CdGa2SnAs4 in I-42m, (102) surface
functional: r²SCAN+rVV10
ionization energy: 5.13 eV

(1 0 0) Cs2O3Sn2 surface in No. 62
functional: r²SCAN+rVV10
ionization energy: 3.59 eV

(5 1 1) rock-salt scandium nitride surface
functional: r²SCAN+rVV10
ionization energy: 3.14 eV

(1 1 0) Ag2CdIn2S5 surface in No. 122
functional: r2SCAN
ionization energy: 6.08 eV

(0 1 0) AgPPtS2 surface in No. 36
functional: r2SCAN
ionization energy: 4.20 eV

Sr12Al14O33 (S12A7) in No. 82, (1 0 0) surface
functional: r2SCAN
ionization energy: 4.87 eV

(3 1 -1) Ag5Ba2LaSe6 surface in No. 12
functional: r²SCAN+rVV10
ionization energy: 4.78 eV

(2 0 1) Ba4F6O surface in No. 137
functional: r2SCAN
ionization energy: 4.29 eV

(0 1 0) Gd3O36ScTa12 surface in No. 8
functional: r2SCAN
ionization energy: 6.89 eV

chalcopyrite BeSiAs2 in I-42d, (110) surface
functional: r2SCAN
ionization energy: 5.45 eV

(0 0 1) LaO9V3 surface in No. 11
functional: r2SCAN
ionization energy: 7.79 eV

(1 1 0) Hf3Ni3Sb4 surface in No. 220, without spin polarization
functional: r²SCAN+rVV10
ionization energy: 4.71 eV

ZrS3 (zirconium trisulfide) in No. 11, (0 0 1) surface
functional: r²SCAN+rVV10
ionization energy: 6.30 eV

(0 0 1) Ca3Cl3N surface in No. 11
functional: r2SCAN
ionization energy: 5.37 eV

(1 0 0) Cu2SSe2Sn surface in No. 36
functional: r²SCAN+rVV10
ionization energy: 4.87 eV

Sr3CaMg8(PO4)8 in P-3, (02-21) surface
functional: r2SCAN
ionization energy: 6.60 eV

(1 0 1) Ba2CuO4Sc surface in No. 123
functional: r²SCAN+U+rVV10
ionization energy: 3.47 eV

(10-10) Cs2Ge3O9Sn surface in No. 176
functional: r2SCAN
ionization energy: 5.68 eV

Au2GeTe2S in Cmc21, (100) surface
functional: r²SCAN+rVV10
ionization energy: 4.66 eV

(0001) Ca2O8Pt3 surface in No. 166
functional: r²SCAN+rVV10
ionization energy: 3.01 eV

(0 1 0) O4VZr surface in No. 13
functional: r²SCAN+U+rVV10
ionization energy: 6.19 eV

scheelite-type ScVO4 in I41/a, (001) surface
functional: r2SCAN
ionization energy: 8.12 eV

(1 0 0) rock-salt rubidium fluoride surface
functional: r2SCAN
ionization energy: 6.04 eV

(0 0 1) As2Ca2Mg2O surface in No. 139
functional: r2SCAN
ionization energy: 3.28 eV

(1 1 1) BrFTl surface in No. 127
functional: r²SCAN+rVV10
ionization energy: 7.09 eV

In3GaO6 in Ia-3, (111) surface
functional: r2SCAN
ionization energy: 6.41 eV

(1 0 0) CuMg7O32Sc16 surface in No. 215
functional: r2SCAN
ionization energy: 5.33 eV

LiCaSb in P4/nmm, (111) surface
functional: r²SCAN+rVV10
ionization energy: 4.35 eV

(1 0 0) Bi2STe2 surface in No. 62
functional: r²SCAN+rVV10
ionization energy: 5.21 eV

(1 0 2) HgMg2S4Zn surface in No. 121
functional: r²SCAN+rVV10
ionization energy: 6.46 eV

(1 1 0) In2SeSi surface in No. 122
functional: r²SCAN+rVV10
ionization energy: 5.15 eV

(1 1 -1) NiO4Te surface in No. 14
functional: r2SCAN
ionization energy: 7.15 eV